formula, symmetry, method, result
ZrTiMoN3 (zirconium titanium molybdenum nitride), #149, SCAN, V/N 10.7 Å3/atom
L10 NiPd, #123, optB88-vdW, total magnetic moment per atom 0.53 μB per atom
Nb-Cu-Sn compound Nb2CuSn, #123, r2SCAN, V/N 17.1 Å3/atom
Mg4SSe3, R3m, r2SCAN, lowest q = 0 optical phonon frequency ν_opt (minus sign if imaginary) 44.70 1/cm; average κL at 300 K 16.92 W/(m·K); lattice thermal conductivity perpendicular to the c axis at 300 K 19.37 W/(m·K); isotropic average of the lattice thermal conductivity tensor at 300 K in the absence of isotopic disorder 18.28 W/(m·K)